Computed values

an interstitial N2 molecule in amorphous InGaZnO4 (cooled at 3 K/ps), Fermi level at the conduction band minimum, against N2 gas by r2SCAN meta-GGA (remark: a learned potential made the glass; not checked against measurements; without dispersion) => site-to-site standard deviation of the formation energy E_f in the 0 charge state (sites beside voids) 0.21 eV
(N2)_i in a-In2O3, EF at the CBM, relative to N2 gas by r2SCAN meta-GGA (remark: a learned potential made the glass; not checked against measurements; without dispersion) => site-to-site standard deviation of the formation energy E_f in the 0 charge state (sites beside voids) 0.27 eV
interstitial H2 molecule in amorphous In-Ga-Zn oxide (In:Ga:Zn = 2:1:1), EF at the CBM, relative to H2 gas by DD-PBE0 (remark: a learned potential made the glass; not checked against measurements) => formation energy SD across sites bordering voids (H2 undissociated, charge state 0) 0.17 eV